Computed values

Task: estimate the PET-OMAD-S (machine-learned potential) result for orthorhombic B<sub>2</sub>PN (Pmc2<sub>1</sub>, No. 26).
Answer: energy of mixing from BN and BP in the P63mc structure 437.1 meV/atom